Calculated properties

a vacant Ge site near the boundary between HfO2 and a Ge(001) substrate (3.2 Å into the Ge from interface 1, the upper (001) face of Ge against HfO2, at a site bonded to 4 Ge) was studied in HSE06 (remark: one site in one model; shallow levels aren't counted; includes a wider rearrangement of the stack), where its stable charge state q for EF = EV (Ge) equals 2 e and its thermodynamically stable charge state for EF at the Ge CBM equals 1 e.
a vacant Ge site near the boundary between GeO2 and a Ge(001) substrate (8.4 Å into the Ge from interface 2, at a site bonded to 4 Ge) was studied in HISS (remark: one site in one model; shallow levels aren't counted), where its stable charge state q for EF = EV (Ge) equals 0.00 e and its thermodynamically stable charge state for EF at the Ge CBM equals -3 e.